compound, symmetry, system, method, remark, result
Sr5Nb4O15, P-3m1, -, N12, -, direction-averaged hole mass mh (harmonic mean) 1.578 m_e
C15 NbCr2, Fd-3m, "Cd substituting for Nb, 1 in 8", rev-vdW-DF2, doubtful: it includes the strain energy of another functional's geometry, substitution energy E_sub 1.30 eV
tetragonal AlCu3Co, I4mm, -, SevenNet-0 (machine-learned potential), doubtful: it relaxed to a cell whose proportions differ from the given one's by over 8%, lowest q = 0 optical phonon frequency ν_opt (minus sign if imaginary) 95.70 cm⁻¹
monoclinic Sc4GeTe4, C2/m, "(110) slab, thickness t = 11.3 Å", HSE06 hybrid DFT, -, calculated lowest direct bandgap 0.941 eV
monoclinic AgMgCl3, P21/m, "(010) slab, thickness t = 13.0 Å", r2SCAN meta-GGA, doubtful: it includes the strain energy of another functional's geometry, specific surface energy 0.25 J m-2
Cs2PdH2, Pnnm, "(001) surface, 16.3 Å film", r2SCAN meta-GGA, -, ionisation energy 2.90 eV
CaIrGa3, I4mm, -, DFT (PBEsol), -, ΔHf -0.49 eV atom⁻¹
triclinic UBa2Na2O2S4, P-1, "point defect Cl(O), 1 out of 6", DD-r2SCANH, -, calculated HOMO-LUMO gap 3.001 eV; cell spin magnetic moment 1 μB; highest spin moment of any atom 0.885 μB
cubic TaTiBa2O6, Fm-3m, "point defect Mo(Ta), 1 out of 4", r2SCAN meta-GGA, -, average DOS within approximately ±0.4 eV of the Fermi level 0.164 states/eV per atom; highest spin moment of any atom 1.597 μB
monoclinic ordered PdGe0.25Si0.75, Pm, "point defect Ni(Si) (site 3 of 3), 1 out of 12", DFT (PBEsol), -, substitution energy E_sub 0.73 eV
Pb3CdS4, Imm2, -, r2SCAN+rVV10, -, unit cell dimension a 3.997 Å; b lattice parameter 8.321 Å; c-axis length 11.95 Å
cubic ordered Zn0.25Cd0.75Se, P-43m, "neutral point defect Zn(Cd), relative to the pure elements, supercell of 32 atoms", r2SCAN meta-GGA, -, E_f -0.11 eV
CsAlTe2, C2/c, "(001) surface, 11.9 Å film", DFT (PBEsol), -, ionisation energy 4.93 eV
trigonal NiMn2O8, P-3, "sheet, 3L", HISS, -, net spin moment 0.18 μ_B/atom
monoclinic MnGeS4, C2/m, "sheet, 2L", rVV10, -, average DOS within approximately ±0.2 eV of the Fermi level 0.312 states/eV per atom; spin polarization near the Fermi level 21.85 %; highest spin moment of any atom 2.718 μB
trigonal Ga2Ir2ScMg, P-3m1, "(11-20) slab, thickness t = 8.7 Å", optB88-vdW, doubtful, average DOS within approximately ±0.2 eV of the Fermi level 0.452 states/eV per atom